DFT results

| Compound | Case | Method | Remark | Quadrupole coupling C_Q of ¹⁷O [MHz] | Field-gradient asymmetry η |
|---|---|---|---|---|---|
| non-crystalline InGaZnO4 | O atom (bonded to 1 Ga and 3 Zn; 2.68 Å from the defect) at an O vacancy (charge +2; the missing O was bonded to 2 In and 2 Zn; nearest metals Zn at 2.0 Å, In at 2.2 Å, In at 2.5 Å, Zn at 2.6 Å and Ga at 3.1 Å) | r²SCAN | such values missed their lab check; a learned potential made the glass; includes a lasting rearrangement of the glass | -4.58 | 0.44 |